Calculated properties

rev-vdW-DF2 predicts that Cs3Ag2Cl (P4/mmm) (remark: without LO-TO splitting) has an ω_max(Γ) of 113 cm⁻¹.

r2SCAN+SOC predicts that LaYInAl (Imm2) has a mean atomic volume of 27.2 Å3/atom.